Simulation summary

Calculations on a Si dangling bond (backed by three Si) with added Cl near the interface of nitrided SiO2 on Si(001) (1.4 Å into the Si from interface 1) with HSE06 (remark: one site in one model; shallow levels aren't counted; a lower structure may be missing) yield a charge state of lowest formation energy over the whole Si band gap of 0.00 e.